DFT-LDA predicts that Hg3Zn5S8 (space group Pm) (+3% uniaxial strain along [010]) has a longest distance from Hg to its first shell of neighbours of 2.519 Å and a mean transverse strain of -0.999 %.

GGA-PBE gives Pb6HgZnSe8 (space group P2/m) (+1.2% biaxial strain in the (001) plane) a longest distance from Hg to its first shell of neighbours of 2.526 Å and a strain normal to the (001) plane of -0.729 %.

GGA-PBEsol predicts that orthorhombic HgZn3Te4 (space group Amm2) has a longest distance from Hg to its first shell of neighbours of 2.776 Å.

GGA-PBEsol gives monoclinic BaHg2Si2Se7 (space group Pc) ((001)-plane biaxial strain: +2%) a longest distance from Hg to its first shell of neighbours of 2.686 Å and a strain normal to the (001) plane of -1.774 %.

r²SCAN gives orthorhombic MgZnHgTe3 (space group Imm2) ((001)-plane biaxial strain: -2%) a longest distance from Hg to its first shell of neighbours of 2.827 Å and a strain normal to the (001) plane of 2.486 %.

r²SCAN gives orthorhombic H2HgSnO4 (space group Pmc21) a longest distance from Hg to its first shell of neighbours of 2.665 Å.

GGA-PBE gives AuHgPb8 (space group C222) (+1.5% biaxial strain in the (010) plane) a longest distance from Hg to its first shell of neighbours of 3.232 Å and a strain normal to the (010) plane of -1.462 %.